crystal; system; functional; remark; quadrupole coupling C_Q of ⁶⁷Zn [MHz]; field-gradient asymmetry η
amorphous InGaZnO4 of low density (5.24 g/cm³); "Zn atom (neighbours O at 1.85, 1.85 and 2.06 Å; nearest metal Zn at 3.15 Å; 3.97 Å from the defect) at interstitial H (charge +1; as a hydroxyl; nearest metals Zn at 2.7 Å, Zn at 2.7 Å, Zn at 2.7 Å, Zn at 3.5 Å and In at 3.8 Å)"; HSE06 on r²SCAN geometries; "such values missed their lab check; a learned potential made the glass"; 49.0; 0.84